DFT results

Within DD-r²SCAN + one-dimensional multiphonon theory with HSE06 coupling, Sn on Ga's site next to interstitial H in wurtzite GaN in P63mc (net spin 1 μB at charge +1 and 0 μB at charge 0, in a metastable form at charge +1) (remark: one charge is never the lowest (negative U); from an extrapolated curve; other routes probably dominate; such values missed their lab check badly, and real capture can be far faster) is found to have an electron capture cross section by direct multiphonon emission at room temperature for the defect in charge state +1 of 6.8e-16 cm².